compound  space group  system  method  γ_surf [J m⁻²]
Mo3 Nb4 V2  No. 164  (10-10) face, 3.9 Å thin film  r²SCAN  2.80